DFT results

Ni2PtFe6(100) surface (No. 12), 10.5 Å film; AM05 (remark: doubtful: it includes the strain energy of another functional's geometry); surface formation energy: 3.42 J m⁻²
SnFe3Ge(10-11) surface (No. 166), 4.2 Å film; DFT (PBEsol); surface formation energy: 1.53 J m⁻²
Fe4Pt3Ni (P4/mmm), (110) surface, 5.6 Å film; EAM (force field); surface formation energy: 2.46 J m⁻²
RuWO5 (Pmma), (100) surface, 5.8 Å film; mBEEF (remark: doubtful: it includes the strain energy of another functional's geometry); surface formation energy: 0.96 J m⁻²
Sn4Cu2Ni(010) surface (No. 12), 8.2 Å film; vdW-DF2 (remark: doubtful: it includes the strain energy of another functional's geometry); surface formation energy: 0.44 J m⁻²
GeSiC(100) surface (No. 119), 5.0 Å film; DFT (r2SCAN); surface formation energy: 1.62 J m⁻²
ordered Ta3W0.5Mo0.5(100) surface (No. 139), 9.1 Å film; hybrid DFT (HSE06) (remark: doubtful: it includes the strain energy of another functional's geometry); surface formation energy: 2.75 J m⁻²
Y5SnS4 (I4/m), (110) surface, 12.5 Å film; HSE12s (remark: doubtful: it includes the strain energy of another functional's geometry); surface formation energy: 0.90 J m⁻²